Calculated properties

At the r2SCAN ΔSCF on HSE06 geometries level, an O atom (bonded to 2 Si at 1.64 to 1.65 Å with an angle of 142°; 2.0 Å from the defect's centre; at the Si/SiO2 interface at the channel's upper face) at a Si dangling bond (backed by two Si and one O) with added F (charge 0; 0.2 Å into the amorphous SiO2 from the Si/SiO2 interface at the channel's upper face) in a stack of dielectric stack of HfO2 on nitrided SiO2 on the (001) surface of silicon (remark: atoms' shifts narrowly missed their lab check; one small model of the interface) shows a core-level O 1s binding-energy shift (relative to the same atom without the defect) of 0.18 eV. According to r2SCAN ΔSCF on r2SCAN+rVV10 geometries, an O atom (in CH3O3S; bonded to S, and to Y of the surface; one of 3 alike) of the adsorbed product of the step OH* + MeSO3H → O3SMe* + H2O on hydroxylated (111)-oriented slab of bixbyite Y2O3 with 3.1 bridged OH groups per nm² (coverage 0.52 × 10¹⁴ cm⁻²) (remark: not checked against measurements; the product may have lower forms) has a core-level O 1s binding-energy shift (relative to O bonded to S in gaseous MeSO3H) of -1.68 eV, an initial-state part of the O 1s shift (relative to O bonded to S in gaseous MeSO3H) of -0.29 eV and a final-state (screening) part of the O 1s shift (relative to O bonded to S in gaseous MeSO3H) of -1.39 eV. At the r2SCAN ΔSCF on HSE06 geometries level, an O atom (bonded to 2 Hf at 2.08 to 2.22 Å and 1 Zr at 2.11 Å; 4.0 Å from the defect's centre; 4.6 Å into the orthorhombic Hf0.5Zr0.5O2 from the interface) at interstitial H (charge -1; 4.2 Å into the orthorhombic Hf0.5Zr0.5O2 from the interface) in a stack of orthorhombic Hf0.5Zr0.5O2(100) on amorphous SiO2 (remark: atoms' shifts narrowly missed their lab check; one small model of the interface; the alloy is an ordered stand-in) shows a core-level O 1s binding-energy shift (relative to the mean line inside the orthorhombic Hf0.5Zr0.5O2 without the defect) of -0.45 eV. At the PBEsol ΔSCF on HSE06 geometries level, an O atom (bonded to 1 Si at 1.56 Å and 1 Al at 1.73 Å with an angle of 163°; 3.3 Å from the defect's centre; 2.7 Å into the amorphous Al2SiO5 from the interface at the Ga face (0001) of GaN) at a Ga dangling bond (backed by three N) with added F (charge 0; 0.2 Å into the GaN from the interface at the Ga face (0001) of GaN) in a stack of Al2SiO5 on GaN(0001) (remark: atoms' shifts narrowly missed their lab check; one small model of the interface) shows a core-level O 1s binding-energy shift (relative to the mean line inside the amorphous Al2SiO5 without the defect) of -0.75 eV, an initial-state part of the O 1s shift (relative to the mean line inside the amorphous Al2SiO5 without the defect) of -0.78 eV and a final-state (screening) part of the O 1s shift (relative to the mean line inside the amorphous Al2SiO5 without the defect) of 0.03 eV. According to r2SCAN ΔSCF on r2SCAN+rVV10 geometries, an O atom (bonded to S) of intact adsorbed SO2 on Ru(0001) slab with H adatoms in threefold fcc sites at full monolayer coverage (coverage 0.99 × 10¹⁴ cm⁻²) (remark: not checked against measurements; a bond of the surface opens) has a core-level O 1s binding-energy shift (relative to O bonded to S in gaseous SO2, after adding the adsorbate-free surface's work function) of -4.84 eV, an initial-state part of the O 1s shift (relative to O bonded to S in gaseous SO2, after adding the adsorbate-free surface's work function) of -1.33 eV and a final-state (screening) part of the O 1s shift (relative to O bonded to S in gaseous SO2, after adding the adsorbate-free surface's work function) of -3.51 eV. At the HSE06 ΔSCF on r2SCAN+rVV10 geometries level, a surface O atom (bonded to 3 La, and to Si of the adsorbate; 0.1 Å below the adsorbate-free surface's top heavy atom) beside reacted SiMe3Cl (split into C3H9Si (on O) and Cl (on La)) on hydroxylated (0001) surface of hexagonal La2O3 with 10.0 OH groups per nm² (coverage 0.83 × 10¹⁴ cm⁻²) (remark: its lab check passed, but had no case like this; one of several forms of this termination; the surface is metastable, as it has a lower form; the substrate's O line converged slowly; other products may be lower; a little less sure, as it converged slowly) shows a core-level O 1s binding-energy shift (relative to the substrate's own line) of 1.72 eV. At the LAK ΔSCF on r2SCAN geometries level, an O atom (neighbours In at 2.15 Å (which has 5 O), In at 2.19 Å (6 O), In at 2.19 Å (6 O), In at 2.38 Å (6 O); 3.39 Å from the defect) at an O vacancy holding one H (charge +1; as H on metal; the missing O was bonded to 2 In and 1 Zn; nearest metals Zn at 1.9 Å, In at 2.2 Å, In at 2.6 Å, Zn at 2.7 Å and In at 3.3 Å) in amorphous In-Zn oxide (In:Zn = 5:1) (remark: not checked against measurements; a learned potential made the glass; includes a lasting rearrangement of the glass; without the cell's charged background, about 0.2 eV higher per unit of positive charge) shows a core-level O 1s binding-energy shift (relative to its element's mean in the defect-free film) of -0.21 eV. According to HSE06 ΔSCF on r2SCAN geometries, an O atom (of a hydroxyl; neighbours Ga at 1.97 Å (which has 4 O), Ga at 2.04 Å (4 O), Zn at 2.09 Å (4 O); H at 1.002 Å; 1.0 Å from the defect) at interstitial H (charge -1; as a hydroxyl; nearest metals Ga at 2.3 Å, Zn at 2.6 Å, Ga at 2.6 Å, In at 2.8 Å and Zn at 2.9 Å) in In-Ga-Zn oxide (amorphous, 1:4:1 metal atomic ratio) (remark: a learned potential made the glass; metals trap two of the electrons, and in HSE06 such forms are almost never as stable as charge +1; includes a lasting rearrangement of the glass; without the cell's charged background, about 0.2 eV higher per unit of positive charge) has a core-level O 1s binding-energy shift (relative to its element's mean in the defect-free film) of 1.91 eV. According to PBEsol ΔSCF on r2SCAN+rVV10 geometries, an O atom (bonded to C and Ti; one of 4 alike) of intact adsorbed Ti(OEt)4 on α-cristobalite SiO2 (101) with silanol number αOH = 4.9 nm⁻² (single silanols) (coverage 0.61 × 10¹⁴ cm⁻²) (remark: not checked against measurements) has a core-level O 1s binding-energy shift (relative to O bonded to C and Ti in gaseous Ti(OEt)4) of 0.05 eV. According to HSE06 ΔSCF on r2SCAN geometries, an O atom (neighbours Ga at 1.88 Å (which has 4 O), In at 2.04 Å (4 O), In at 2.18 Å (5 O); 2.31 Å from the defect) at an O vacancy holding one H (charge +1; as H on metal; the missing O was bonded to 3 In and 1 Ga; nearest metals In at 2.0 Å, In at 2.1 Å, Ga at 2.4 Å, In at 2.6 Å and In at 3.8 Å) in amorphous indium-gallium oxide (1:1 In:Ga) (remark: not checked against measurements; a learned potential made the glass; without the cell's charged background, about 0.2 eV higher per unit of positive charge) has a core-level O 1s binding-energy shift (relative to its element's mean in the defect-free film) of 0.29 eV. At the r2SCAN ΔSCF level, an O atom (of a hydroxyl; neighbours Ga at 2.02 Å (which has 5 O), In at 2.17 Å (6 O), In at 2.21 Å (6 O); H at 0.994 Å; 0.99 Å from the defect) at interstitial H (charge +1; as a hydroxyl; nearest metals Ga at 2.4 Å, Ga at 2.6 Å, Ga at 2.6 Å, In at 2.6 Å and In at 2.9 Å) in In-Ga-Zn oxide (amorphous, 3:2:1 metal atomic ratio) (remark: a learned potential made the glass; without the cell's charged background, about 0.2 eV higher per unit of positive charge) shows a core-level O 1s binding-energy shift (relative to its element's mean in the defect-free film) of 1.85 eV. According to HSE06 ΔSCF on r2SCAN geometries, an O atom (neighbours Zn at 2.04 Å (which has 4 O), In at 2.07 Å (5 O), In at 2.11 Å (5 O), Zn at 2.15 Å (4 O); 3.03 Å from the defect) at interstitial H (charge -1; as H on metal; nearest metals Zn at 1.6 Å, Zn at 2.4 Å, In at 2.7 Å, In at 3.3 Å and In at 3.4 Å) in amorphous indium-zinc oxide (2:1 In:Zn) (remark: not checked against measurements; a learned potential made the glass; usually not the lowest form at this charge; without the cell's charged background, about 0.2 eV higher per unit of positive charge) has a core-level O 1s binding-energy shift (relative to its element's mean in the defect-free film) of 0.42 eV.